First-principles data

Formula  System  Method  Total dipole moment [D]
gaseous Te(OH)2  name: dihydroxotellurium  ωB97M-V without VV10//ωB97X-D3(BJ)  0.69